amorphous-phase Y2O3, reaction Y-O + H2 → Y-H + H-O of one molecule with one Y-O bond, representative Y–O bond of 2.29 Å, attacked Y 6-coordinated by O, leaving O bonded to 4 Y at 99°, 114° and 120° to the bond, product state by r²SCAN+rVV10 (remark: a learned potential made the glass; other bonds change too; the molecule splits at another bond first; the attacked bond doesn't fully break) => distance from the attacked Y to the leaving O 2.60 Å, distance from the attacked Y to the molecule's attacking H 2.21 Å, distance from the molecule's attacking H to the transferred H 3.39 Å, distance from the leaving O to the transferred H 1.04 Å